[HSE06 on r2SCAN geometries] amorphous indium-zinc oxide (5:1 In:Zn), O atom (bonded to 4 In; 2.97 Å from the defect) at interstitial H (charge -1; as a hydroxyl; nearest metals Zn at 2.3 Å, Zn at 2.6 Å, In at 2.7 Å, In at 2.7 Å and In at 3.0 Å) (remark: such values missed their lab check; a learned potential made the glass; it may ionize in a larger cell; metals trap two of the electrons, and in HSE06 such forms are almost never as stable as charge +1; includes a lasting rearrangement of the glass; the sign means little, as η is near 1): ¹⁷O quadrupole coupling constant (C_Q) = 2.64 MHz
[r²SCAN] amorphous indium-zinc oxide (2:1 In:Zn), O atom (bonded to 3 In and 1 Zn; 3.70 Å from the defect) at interstitial H (charge +1; as a hydroxyl; nearest metals Zn at 2.5 Å, In at 2.6 Å, In at 2.6 Å, Zn at 2.7 Å and In at 2.8 Å) (remark: such values missed their lab check; a learned potential made the glass; the sign means little, as η is near 1): ¹⁷O quadrupole coupling constant (C_Q) = -1.50 MHz, quadrupolar asymmetry parameter ηQ = 1
[HSE06 on r2SCAN geometries] amorphous gallium-zinc oxide (1:2 Ga:Zn), O atom (bonded to 1 Ga and 3 Zn; 3.30 Å from the defect) at an O vacancy holding one H (charge +1; as H on metal; the missing O was bonded to 1 Ga and 2 Zn; nearest metals Ga at 1.7 Å, Zn at 1.9 Å, Zn at 3.3 Å, Zn at 3.3 Å and Ga at 3.3 Å) (remark: such values missed their lab check; a learned potential made the glass): ¹⁷O quadrupole coupling constant (C_Q) = -1.68 MHz
[HSE06 on r2SCAN geometries] amorphous indium-gallium oxide (1:2 In:Ga), O atom (bonded to 3 Ga; 3.32 Å from the defect) at interstitial H (charge +1; as a hydroxyl; nearest metals Ga at 2.5 Å, Ga at 2.6 Å, Ga at 2.8 Å, Ga at 2.9 Å and In at 3.1 Å) (remark: such values missed their lab check; a learned potential made the glass; includes a lasting rearrangement of the glass): ¹⁷O quadrupole coupling constant (C_Q) = 6.32 MHz
[HSE06 on r2SCAN geometries] amorphous In-Ga-Zn oxide (In:Ga:Zn = 3:2:1), O atom (bonded to 2 In and 2 Zn at 1.93 to 2.29 Å) (the higher in coupling of 2 such), defect-free, quenched sample 7 (remark: such values missed their lab check; a learned potential made the glass): ¹⁷O quadrupole coupling constant (C_Q) = 2.41 MHz
[r²SCAN] amorphous indium-zinc oxide (1:5 In:Zn), O atom (bonded to 1 In and 3 Zn at 1.99 to 2.08 Å), pristine, quenched model 3 (remark: such values missed their lab check; a learned potential made the glass): ¹⁷O quadrupole coupling constant (C_Q) = -2.52 MHz, quadrupolar asymmetry parameter ηQ = 0.47
[HSE06 on r2SCAN geometries] amorphous InGaZnO_x (In/Ga/Zn molar ratio 1/4/1), O atom (bonded to 1 Ga and 2 Zn; 2.75 Å from the defect) at an O vacancy with one H 3.1 Å away (charge -1; as H on metal; the missing O was bonded to 3 Ga; the metals nearest to the vacant site are Ga at 1.6 Å, Ga at 2.3 Å, Ga at 2.6 Å, Ga at 3.0 Å and Zn at 3.2 Å) (remark: such values missed their lab check; a learned potential made the glass; it may ionize in a larger cell; metals trap two of the electrons, and in HSE06 such forms are almost never as stable as charge +1; includes a lasting rearrangement of the glass): ¹⁷O quadrupole coupling constant (C_Q) = 4.17 MHz
[HSE06 on r2SCAN geometries] amorphous gallium-zinc oxide (5:1 Ga:Zn), O atom (bonded to 2 Ga and 1 Zn; 2.86 Å from the defect) at an O vacancy with one H 2.9 Å away (charge -1; as H on metal; the missing O was bonded to 3 Ga; the metals nearest to the vacant site are Ga at 1.6 Å, Ga at 1.6 Å, Ga at 2.1 Å, Ga at 3.4 Å and Ga at 3.4 Å) (remark: such values missed their lab check; a learned potential made the glass; metals trap two of the electrons): ¹⁷O quadrupole coupling constant (C_Q) = 5.79 MHz
[r²SCAN] amorphous Ga-Zn oxide (Ga:Zn = 1:1), O atom (bonded to 2 Ga and 1 Zn at 1.88 to 2.03 Å), defect-free, quenched sample 7 (remark: such values missed their lab check; a learned potential made the glass): ¹⁷O quadrupole coupling constant (C_Q) = 6.23 MHz, quadrupolar asymmetry parameter ηQ = 0.52
[HSE06 on r2SCAN geometries] amorphous InGaZnO_x (In/Ga/Zn molar ratio 5/1/3), O atom (bonded to 2 In and 2 Zn; 3.86 Å from the defect) at an O vacancy holding one H (charge -1; as H on metal; the missing O was bonded to 4 In; nearest metals In at 1.7 Å, In at 1.8 Å, In at 2.2 Å, In at 2.4 Å and Zn at 3.2 Å) (remark: such values missed their lab check; a learned potential made the glass; it may ionize in a larger cell; metals trap two of the electrons, and in HSE06 such forms are almost never as stable as charge +1): ¹⁷O quadrupole coupling constant (C_Q) = 2.99 MHz
[r²SCAN] amorphous InGaZnO_x (In/Ga/Zn molar ratio 1/3/6), O atom (bonded to 1 In, 2 Ga and 1 Zn; 3.85 Å from the defect) at interstitial H (charge -1; as a hydroxyl; nearest metals Zn at 2.4 Å, Ga at 2.4 Å, Ga at 2.6 Å, Ga at 2.8 Å and Zn at 3.1 Å) (remark: such values missed their lab check; a learned potential made the glass; metals trap two of the electrons, and in HSE06 such forms are almost never as stable as charge +1): ¹⁷O quadrupole coupling constant (C_Q) = -1.94 MHz, quadrupolar asymmetry parameter ηQ = 0.09
[r²SCAN] amorphous gallium-zinc oxide (2:1 Ga:Zn), O atom (bonded to 2 Ga and 1 Zn at 1.79 to 1.94 Å), pristine, quenched model 8 (remark: such values missed their lab check; a learned potential made the glass): ¹⁷O quadrupole coupling constant (C_Q) = 5.10 MHz, quadrupolar asymmetry parameter ηQ = 0.45